[r2SCAN+rVV10] CrSn24Ge7Te32 (R3m): atomic volume = 31 Å³ per atom
[r2SCAN+rVV10] La5AlTe4 (I4/m): atomic volume = 34 Å³ per atom
[r2SCAN meta-GGA] Ba3Fe2O6 (P2_1/c): atomic volume = 19 Å³ per atom
[r2SCAN meta-GGA] Si2BP (Pca21): atomic volume = 15 Å³ per atom
[r2SCAN meta-GGA] Ba2Mg6Sn3 (P-62m): atomic volume = 30 Å³ per atom
[r2SCAN+rVV10] Sc4P3Te (P63/mmc): atomic volume = 20 Å³ per atom
[r2SCAN+rVV10] KCd2Sb2 (P4/nmm): atomic volume = 30 Å³ per atom
[r2SCAN meta-GGA] Zr5Sb3 (P6_3/mcm): atomic volume = 23 Å³ per atom
[r2SCAN meta-GGA] Sc2InS (R-3m): atomic volume = 21 Å³ per atom
[r2SCAN+rVV10] Ca4N2S (Cmcm): atomic volume = 19 Å³ per atom
[MS2] ordered Ta0.4Nb0.6 (Fmmm): atomic volume = 18 Å³ per atom
[r2SCAN+rVV10] ZnGa4As4S (R3m): atomic volume = 22 Å³ per atom
[r2SCAN meta-GGA] Pr3GaO6 (Cmc2_1): atomic volume = 15 Å³ per atom
[r2SCAN meta-GGA] PbY4N3 (P6_3/mmc): atomic volume = 18 Å³ per atom
[rev-vdW-DF2] ZnSbI (Cmcm): atomic volume = 34 Å³ per atom
[r2SCAN meta-GGA] Sr2PoTe (P4/nmm): atomic volume = 39 Å³ per atom